Simulation summary

compound  symmetry  system  theory  remark  total reaction energy per atom removed [eV]
GeO2 bulk  P42/mnm  etch reaction GeO2(s) + 4 Hacac(g) → Ge(acac)4(g) + 2 H2O(g)  r2SCAN+rVV10  -  1.31
non-crystalline ZrF4  -  reaction Zr* + 4 F* + 2 H2(g) → Zr vacancy + ZrH2F2(g) + 2 HF(g) at a top Zr atom (originally bonded to 6 F), simulation cell with a 1.39 nm² cross-section parallel to the surface  ωB97M-V//r2SCAN+rVV10  r2SCAN+rVV10 missed its lab check on which materials etch; one site of one small amorphous model  7.34
SrF2 bulk  Fm-3m  etch reaction SrF2(s) + HI(g) → SrFI(g) + HF(g)  HSE06-D3(BJ)//r2SCAN+rVV10  only r2SCAN+rVV10 has a lab check's verdict  4.02
fluorinated MgO(111), with 13.1 F per nm²  -  reaction Mg* + 2 F* + 2 Al(CH3)3(g) → Mg vacancy + Mg(CH3)2(g) + 2 AlF(CH3)2(g) at a top Mg atom (originally bonded to 3 O and 3 F), simulation cell with a 1.22 nm² cross-section parallel to the surface  HSE06-D3(BJ)//r2SCAN+rVV10  r2SCAN+rVV10 missed its lab check on which materials etch  7.06
SnF4 bulk  I4/mmm  etch reaction SnF4(s) + 2 CH3CN(g) → SnF4(CH3CN)2(g)  RPBE//r2SCAN+rVV10  only r2SCAN+rVV10 has a lab check's verdict  -0.35
MgF2(110) surface  -  reaction Mg* + 2 F* + 2 N2H4(g) → Mg vacancy + MgF2(N2H4)2(g) at a top Mg atom (originally bonded to 5 F), simulation cell with a 1.58 nm² cross-section parallel to the surface  RPBE//r2SCAN+rVV10  not checked against measurements  2.43
GaF3 bulk  R-3c  etch reaction GaF3(s) + Hdmae(g) → GaF2(dmae)(g) + HF(g) (dmae = 2-dimethylaminoethoxide)  HSE06-D3(BJ)//r2SCAN+rVV10  only r2SCAN+rVV10 has a lab check's verdict  1.51
FeCl2(10-14) surface  -  reaction Fe* + 2 Cl* + 2 HI(g) → Fe vacancy + FeI2(g) + 2 HCl(g) at a top Fe atom (originally bonded to 5 Cl), simulation cell with a 1.50 nm² cross-section parallel to the surface  HSE06-D3(BJ)//r2SCAN+rVV10  r2SCAN+rVV10 missed its lab check on which materials etch; includes a rearrangement of the surface; the vacancy's form may be peculiar to r2SCAN+rVV10  3.26
BaF2 bulk  Fm-3m  etch reaction BaF2(s) + 2 CO(g) → BaF2(CO)2(g)  RPBE//r2SCAN+rVV10  only r2SCAN+rVV10 has a lab check's verdict  2.55
CoCl2(10-14) with one added CoCl2 unit  -  reaction Co* + 2 Cl* + 2 HNMe2(g) → Co(NMe2)2(g) + 2 HCl(g) at the added Co atom (originally bonded to 4 Cl), 1.49 nm² cell  RPBE//r2SCAN+rVV10  r2SCAN+rVV10 missed its lab check on which materials etch; its electronic state is in doubt  2.26
CaF2 bulk  Fm-3m  etch reaction CaF2(s) + C2H6(g) → CaF(C2H5)(g) + HF(g)  ωB97M-V//r2SCAN+rVV10  only r2SCAN+rVV10 has a lab check's verdict  7.46
fluorinated monoclinic ZrO2(-111) surface at a F coverage of 18.0 nm⁻²  -  reaction Zr* + 4 F* + 2 Zn(C2H5)2(g) → Zr vacancy + ZrF2(C2H5)2(g) + 2 ZnF(C2H5)(g) at a top Zr atom (originally bonded to 6 F; already out on the surface, 6.4 Å from its lattice site), with surface reconstruction, 1.33 nm² surface cell  RPBE//r2SCAN+rVV10  r2SCAN+rVV10 missed its lab check on which materials etch; the surface has many rebuilt forms, and lower ones may exist; the surface is metastable, as it has a lower form  3.43
clean NiO(100) surface  -  reaction Ni* + 2 HCl(g) + NH3(g) → Ni vacancy holding 2 H + NiCl2(NH3)(g) at a top Ni atom (originally bonded to 5 O), simulation cell with a 1.38 nm² cross-section parallel to the surface  ωB97M-V//r2SCAN+rVV10  not checked against measurements  -0.45
Fe(110) with an adatom  -  reaction Fe* + Hhfac(g) → Fe(hfac)(g) + 0.5 H2(g) at the added Fe atom (originally bonded to 4 Fe), 1.44 nm² cell  r2SCAN+rVV10  not checked against measurements; another spin state is close in energy  2.15
HfF4(100) with one added HfF4 unit  -  reaction Hf* + 4 F* + 4 CH3OH(g) → Hf(OCH3)4(g) + 4 HF(g) at the added Hf atom (originally bonded to 6 F), 1.52 nm² cell  RPBE//r2SCAN+rVV10  r2SCAN+rVV10 missed its lab check on which materials etch  1.98
Ga2O3 bulk  C2/m  etch reaction 1/2 Ga2O3(s) + 3 Hdmae(g) → Ga(dmae)3(g) + 1.5 H2O(g) (dmae = 2-dimethylaminoethoxide)  r2SCAN+rVV10  -  0.42